{"compound": "Pt2CuAl4", "space_group": "R-3m", "method": "hybrid DFT (HSE06)", "electronic density of states near the Fermi level (within about 0.2 eV) [states/eV per atom]": 0.254}
{"compound": "Nb3Ti2Mo2", "space_group": "R-3m", "method": "PET-OMat-S (machine-learned potential)", "formation enthalpy [eV atom⁻¹]": -0.05}